DFT results

G0W0+BSE gives MgZn3Si4N8 in C2 a n(589 nm) with excitonic effects of 2.284.
HSE06+BSE gives In2HfSiO7 in Cm, No. 8 a n(589 nm) with excitonic effects of 1.972.
HSE06+BSE predicts that Ca4SiGeO8 in Cmmm, No. 65 has a n(589 nm) with excitonic effects of 1.971.
HSE06+BSE gives LuGaO3 in R-3c a n(589 nm) with excitonic effects of 2.160.
G0W0+BSE predicts that Mg2Sn3O8 in C2/m, No. 12 has a n(589 nm) with excitonic effects of 1.882.
HSE06+BSE gives Ca3MgS4 in Cmmm, No. 65 a n(589 nm) with excitonic effects of 2.422.
HSE06+BSE gives ZnSiO3 in Amm2, No. 38 a n(589 nm) with excitonic effects of 1.686. When ZnSiO3 (amorphous) is measured, the refractive index is 1.65 (at 589 nm).
HSE06+BSE gives KMgCuSe2 in P2/c, No. 13 a n(589 nm) with excitonic effects of 2.445.
HSE06+BSE predicts that Mg6SSe5 in P31m, No. 157 has a n(589 nm) with excitonic effects of 2.335.
HSE06+BSE predicts that K2Mg2CuAgSe4 in P-1 has a n(589 nm) with excitonic effects of 2.495.
G0W0+BSE predicts that Mg2GeO4 in Fd-3m, No. 227 has a n(589 nm) with excitonic effects of 1.720. As measured, it has a refractive index of 1.768 (spinel, at 589 nm).
HSE06+BSE gives HfSn3O8 in P2, No. 3 a n(589 nm) with excitonic effects of 2.094.